DFT results

Y8AgGe5 (yttrium silver germanide) [No. 82] by DFT (r2SCAN) → elastic constant C16 -10.1 GPa
Rb3La2YO6 (rubidium lanthanum yttrium oxide) [No. 12] by DFT (r2SCAN) → zz component of the La electric-field-gradient tensor in its principal axis system 20.9 ×10²¹ V/m², EFG asymmetry parameter η at the La site 0.00, abs(CQ) for La 104 MHz, max. NQR freq. (La) 22.3 MHz, zz component of the Y electric-field-gradient tensor in its principal axis system 7.21 ×10²¹ V/m², EFG asymmetry parameter η at the Y site 0.00